Formula  System  Theory  Remark  E_seg,min (from a bulk Ru substitutional site, negative if bound) [eV]
Ni at the (10-11)[1-210] symmetric tilt grain boundary of hcp Ru  1 solute atom per 0.66 nm²  DFT (r2SCAN)  this method missed its lab check  -0.48